Computed values

According to SCAN, CoPtNiSi6 in P3m1 (remark: doubtful: it includes the strain energy of another functional's geometry) has an enthalpy of formation of -0.5 eV atom⁻¹.

At the r²SCAN level, ordered MgS0.25Se0.75 in Amm2, no. 38 shows an enthalpy of formation of -1.5 eV atom⁻¹.

According to r²SCAN, Ba2SrSn3O9 in Cmmm (remark: doubtful: it includes the strain energy of another functional's geometry) has an enthalpy of formation of -2.5 eV atom⁻¹.

According to PBEsol, LaHfBiO6 in P312, no. 149 has an enthalpy of formation of -2.5 eV atom⁻¹.

At the BLYP level, Mg3La3NiPd2 in P-62m, no. 189 (remark: doubtful: it includes the strain energy of another functional's geometry) shows an enthalpy of formation of -0.6 eV atom⁻¹.

According to MS-PBEl, Cr11Si5 in Pm-3m, no. 221 (remark: doubtful: it includes the strain energy of another functional's geometry) has an enthalpy of formation of -0.1 eV atom⁻¹.

According to r²SCAN, Hf2SnS6 in P-3m1, no. 164 (remark: doubtful: it includes the strain energy of another functional's geometry) has an enthalpy of formation of -1.4 eV atom⁻¹.

According to PBEsol, CsSnI2Br in Pmmm, no. 47 (starting symmetry: Pmmm) has an enthalpy of formation of -1.2 eV atom⁻¹.

At the PBEsol level, Rb2Li2ZrTe4 in C222, no. 21 shows an enthalpy of formation of -1.0 eV atom⁻¹.

According to MS0, PdNi2CoIn2 in Cmmm, no. 65 (remark: doubtful: it includes the strain energy of another functional's geometry) has an enthalpy of formation of 0.0 eV atom⁻¹.

According to r²SCAN, Sc3Au2Ga in P4/mmm, no. 123 has an enthalpy of formation of -0.8 eV atom⁻¹.

According to PBEsol, In5BAs6 in Pm, no. 6 has an enthalpy of formation of 0.0 eV atom⁻¹.